crystal  space group  case  method  remark  substitution energy [eV]
Sn$_5$Ge$_4$Si$_3$  P3m1  Si-site Bi (next to 3 Ge and 1 Sn), 1-in-9 replacement  r2SCAN  doubtful  0.1
gamma-trititanium pentaoxide  -  Ti-site Li (site 2 of 2), 1-in-12 replacement  r2SCAN  -  0.1
6R-tantalum(IV) selenide  -  Ta-site Pb (site 2 of 2), 1-in-8 replacement  r²SCAN+rVV10  -  3.8
Sr$_2$RuPt$_3$Ge$_4$ (strontium ruthenium platinum germanide)  P$\bar{4}$m2  Pt-site Ni (4-fold site), 1-in-9 replacement  SOGGA11  -  0.8
In$_4$Te$_2$SeS  R3m  In-site Sn (site 1 of 4), 1-in-16 replacement  rVV10  -  0.7
B$_3$P$_2$Sb  P3m1  P-site S (site 4 of 4), 1-in-16 replacement  r²SCAN+rVV10  -  1.6
Ge$_{13}$Si  R3  Ge-site P (site 5 of 5), 1-in-52 replacement  vdW-DF-cx  doubtful: it includes the strain energy of another functional's geometry  0.4
ScHfSb (scandium hafnium antimonide)  P4/nmm  Sc-site W, 1-in-8 replacement  optB86b-vdW  doubtful: it includes the strain energy of another functional's geometry  3.1
calcium titanate-type magnesium aluminium oxide  -  Mg-site Nb, 1-in-10 replacement  r2SCAN  -  6.0
Y$_2$CdGe$_2$ (yttrium cadmium germanide)  P4/mbm  Ge-site Ga, 1-in-12 replacement  r²SCAN+SOC  doubtful: it includes the strain energy of another functional's geometry  0.3
ZrPd2O6  P-31m  Ag substituting for Pd, 1 in 6  HSE06  -  3.7
CoMnO3  R-3  V substituting for Mn, 1 in 8  HSE06  doubtful: it includes the strain energy of another functional's geometry  -2.4
MgP4  P-1  Te substituting for P (4-fold site), 1 in 24  r2SCAN  -  1.3
Sr2Ir4InGe3  C222  As substituting for Ge (4-fold site), 1 in 9  r²SCAN+D3(BJ)-ATM+SOC  -  0.1
Al$_3$In$_2$BAs$_6$  Cm  In-site Ga (site 2 of 2), 1-in-6 replacement  HSE06  doubtful: it includes the strain energy of another functional's geometry  -0.4
In$_3$Ga$_3$Al$_2$P$_8$ (indium gallium aluminum phosphide)  P222  Al-site Zn, 1-in-4 replacement  HSE06  doubtful: it includes the strain energy of another functional's geometry  1.8
2H-molybdenum(IV) selenide  -  Mo-site Y, 1-in-8 replacement  LDA  doubtful: it includes the strain energy of another functional's geometry  0.7
MgZnS$_2$ (magnesium zinc sulfide)  P$\bar{4}$m2  Mg-site Ga, 1-in-8 replacement  PET-OMat-S (machine-learned potential)  -  2.2
HfPdSi (hafnium palladium silicide)  Pnma  Si-site In, 1-in-8 replacement  r2SCAN  -  2.2
K$_2$NaInBr$_4$ (potassium sodium indium bromide)  P2/m  In-site Ni, 1-in-4 replacement  PBEsol  -  2.3
open-framework elemental silicon (Si24)  Cmcm  substitutional Rh impurity (site 3 of 3), 1-in-36 replacement  MACE-MPA-0 (machine-learned potential)  -  0.0
SnGe$_3$SeTe$_3$  Pm  Sn-site Cu, 1-in-4 replacement  HSE06  doubtful: it includes the strain energy of another functional's geometry  0.3
Al$_2$Cu$_2$PtIrTi$_2$  P$\bar{4}$m2  Al-site Si, 1-in-8 replacement  r²SCAN+rVV10  -  0.5
LaRu$_2$Sb$_2$ (lanthanum ruthenium antimonide)  Cmme  Ru-site Mn (5-fold site), 1-in-12 replacement  r2SCAN  -  0.4